First-principles data

At the EAM (force field) level, AlCu in P4/mmm (-0.75% [110] uniaxial strain) (remark: doubtful: it relaxed to a cell whose proportions differ from the given one's by over 8%) shows a lowest optical phonon at the zone centre (negative if imaginary) of 251.7 cm⁻¹.